| Compound | Space group | Functional | Calculated min. direct gap [eV] |
|---|---|---|---|
| SrSnNbN3 | P21/m | DFT-r2SCAN | 0.97 |